compound & case & theory & remark & s-like net spin within the atom's PAW radius [electrons] & spin-up minus spin-down p occupancy of the atom's PAW sphere [electrons] & atomic d spin population ρ_d within the PAW radius [electrons] \\
\hline
a-InGaZnO (In:Ga:Zn = 5:1:6) & Zn atom (neighbours O at 1.93, 1.94, 2.05 and 2.38 Å; nearest metal In at 3.01 Å; 1.83 Å from the defect) at an O vacancy (charge +1; the missing O was bonded to 1 In and 3 Zn; nearest metals Zn at 1.8 Å, In at 2.0 Å, Zn at 2.5 Å, Zn at 2.8 Å and Zn at 3.7 Å) & LAK on r2SCAN geometries & a learned potential made the glass; it may ionize in a larger cell; this form is never the stable one in HSE06 & 0.019 & 0.028 & 0.013 \\